{"compound": "Y₂Bi₂O₇", "space_group": "P2₁", "method": "DFT-r2SCAN", "mean atoms-in-molecules (AIM) basin volume for Y [Å³]": 12.9, "mean atoms-in-molecules (AIM) basin volume for Bi [Å³]": 15.7, "mean atoms-in-molecules (AIM) basin volume for O [Å³]": 14.7}
{"compound": "LaAuTe₂", "space_group": "Pbcm", "method": "r2SCAN+rVV10", "mean atoms-in-molecules (AIM) basin volume for La [Å³]": 22.8, "mean atoms-in-molecules (AIM) basin volume for Au [Å³]": 25.9, "mean atoms-in-molecules (AIM) basin volume for Te [Å³]": 34.0}